Computed values

[hybrid DFT (HSE06)] h-BN, B-site C, at the measured lattice, charge 0, spin 1/2, about C3v symmetry, nucleus: B with 3 N at 1.44 to 1.45 Å, 2.49 Å from the atom with the most spin, mean of 6 alike (remark: in a test radical the isotropic part was over 25% off the all-electron value): ¹¹B isotropic HFCC = 1.57 MHz, axial part b of the boron-11 hyperfine tensor (where A∥ = a + 2b) = 1.72 MHz